First-principles data

* ordered Ba₀.₅Sr₀.₅Bi₂O₆ (space group C2/m), +1.6% biaxial strain in the (001) plane: HSE06 computed smallest direct gap 2.725 eV